Computed values

Formula  Case  Method  Remark  Result
reaction N2H4* → 2 NH2* on Ru(0001) precovered with 1.3 cod per nm²  1.59 nm² cell, cod: 1,5-cyclooctadiene  r2SCAN+rVV10//rev-vdW-DF2  the same calculation in rev-vdW-DF2 missed its lab check on clean surfaces' barriers  activation energy (E_a) relative to the adsorbed reactant state 0.35 eV; reverse barrier referenced to the products adsorbed separately 2.26 eV
reaction Rh(cod)(Cp)* → Rh(cyclo[CCHCHCHCH])(cod)* + H* on Rh(111) precovered with 7.6 O per nm²  1.57 nm² cell, cod: 1,5-cyclooctadiene  RPBE//rev-vdW-DF2  the layer rearranges into a higher form than its reference, and a lower one may exist; the layer has a lower arrangement that the search missed; the search may have missed a lower arrangement of the layer; the reactant is unbound in this method, so this means little  activation energy (E_a) relative to the adsorbed reactant state 0.84 eV
Al(CH3)3F* → Al(CH3)2F* + CH3* on Mo(321)  -  optB88-vdW//rev-vdW-DF2  the same calculation in rev-vdW-DF2 missed its lab check; a bond is so stretched that an adsorbate may be little more than its pieces  activation energy (E_a) relative to the adsorbed reactant state 0.03 eV
elementary step C2* → 2C* on Ti5Si3(0001) terminated by both Si and Ti  -  optB88-vdW//rev-vdW-DF2  the same calculation in rev-vdW-DF2 missed its lab check; the program warned about an electronic state; an adsorbed atom has sunk below the surface  activation energy (E_a) relative to the adsorbed reactant state 0.33 eV
the reaction HCl* → Cl* + H* on Ir(111) precovered with 7.8 Cl per nm²  1.03 nm² cell  r2SCAN+rVV10//rev-vdW-DF2  the same calculation in rev-vdW-DF2 missed its lab check on clean surfaces' barriers; the search may have missed a lower arrangement of the layer  activation energy (E_a) relative to the adsorbed reactant state 0.60 eV; reverse barrier referenced to the products adsorbed separately 0.64 eV; TS energy vs. gas-phase reactant 0.35 eV
the reaction AlHI* → AlI* + H* on Al-terminated NiAl(100)  -  RPBE//rev-vdW-DF2  -  activation energy (E_a) relative to the adsorbed reactant state 0.34 eV
EtCp ligand dissociation, Al(CH3CH(CH2)CH3)2(EtCp)* → Al(CH3CH(CH2)CH3)2* + (EtCp)*, on the Al-terminated Ni2Al3(10-11) surface  -  optB88-vdW//rev-vdW-DF2  the same calculation in rev-vdW-DF2 missed its lab check; an adsorbate's ring lies on the surface, and has nearly left its metal  activation energy (E_a) relative to the adsorbed reactant state 0.15 eV
splitting of surface-bound MoO2Cl2 into adsorbed MoO2Cl and one chlorine adatom on the silicon-terminated (112) face of tetragonal MoSi2 precovered with 5.6 iodine atoms per square nanometer  A = 1.24 nm²  r2SCAN+rVV10//rev-vdW-DF2  the same calculation in rev-vdW-DF2 missed its lab check on clean surfaces' barriers; the surface itself rearranges; the layer rearranges into a higher form than its reference, and a lower one may exist; the search may have missed a lower arrangement of the layer; only an estimate, as no saddle converged; further bonds break past the saddle  activation energy (E_a) relative to the adsorbed reactant state 0.56 eV; TS energy vs. gas-phase reactant -1.58 eV; transition-state destabilization relative to the clean surface, both energies referenced to the gas (positive = less stable) 1.69 eV
the reaction Ta(CH3)2(NH)Cl* → Ta(CH3)2Cl* + NH* on N-terminated ε-TaN(10-11)  -  RPBE//rev-vdW-DF2  -  activation energy (E_a) relative to the adsorbed reactant state 1.04 eV
hydrogen loss from adsorbed cyclo[CH2CH2CH2CH2CH2CH2CH2CH] forming cyclo[CH2CH2CH2CH2CH2CH2CHCH]* and H* on Al/Cu-terminated θ-CuAl2(101)  -  RPBE//rev-vdW-DF2  -  activation energy (E_a) relative to the adsorbed reactant state 1.09 eV
decomposition of SiCl4* to SiCl3* + Cl* over Ni/Si-terminated NiSi(111) in the presence of coadsorbed PF3 (2.6 nm⁻²)  A = 1.16 nm²  rev-vdW-DF2  this method missed its lab check on clean surfaces' barriers  activation energy (E_a) relative to the adsorbed reactant state 0.70 eV; TS energy vs. gas-phase reactant 0.31 eV; transition-state destabilization relative to the clean surface, both energies referenced to the gas (positive = less stable) 0.20 eV
the reaction Si2Cl6* → SiCl2SiCl3* + Cl* on Si-terminated C54-TiSi2(111) precovered with 3.7 N(CH3)2 per nm²  1.36 nm² cell  RPBE//rev-vdW-DF2  the barrier may be too low, as DFT didn't follow the whole path; the reactant is unbound in this method, so this means little  activation energy (E_a) relative to the adsorbed reactant state 1.04 eV
the reaction Hf(N(CH3)2)2(Cp)* → Hf(N(CH3)2)(Cp)* + N(CH3)2* on Si-terminated HfSi(210) (axes b < c < a)  -  rev-vdW-DF2  this method missed its lab check  activation energy (E_a) relative to the adsorbed reactant state 1.08 eV
reaction Hf(cyclo[CCHCHCHCH])Cp(NH)Cl* → Hf(cyclo[CCHCHCHCH])CpCl* + NH* on Hf/N-terminated HfN(100)  -  r2SCAN+rVV10//rev-vdW-DF2  the same calculation in rev-vdW-DF2 missed its lab check  activation energy (E_a) relative to the adsorbed reactant state 1.58 eV
H2* → 2 H* on aluminum-terminated RuAl(100) precovered with 5.6 iodine atoms per square nanometre  A = 1.07 nm²  RPBE//rev-vdW-DF2  a stray imaginary mode, so a lower structure may lie near  activation energy (E_a) relative to the adsorbed reactant state 1.10 eV
CH3CH2C* → CH3CHC* + H* step on the (001) face of Al/Cu-terminated η2-CuAl, indexed with b < c < a  -  r2SCAN+rVV10//rev-vdW-DF2  the same calculation in rev-vdW-DF2 missed its lab check  activation energy (E_a) relative to the adsorbed reactant state 1.14 eV
SiH2SiH2* → 2 SiH2* on O-precovered, Si-terminated Mo3Si(110) (5.9 O nm⁻²)  A = 1.35 nm²  RPBE//rev-vdW-DF2  an adsorbate has partly split; the saddle has no imaginary mode on a rigid slab; the layer rearranges into a higher form than its reference, and a lower one may exist  activation energy (E_a) relative to the adsorbed reactant state 0.37 eV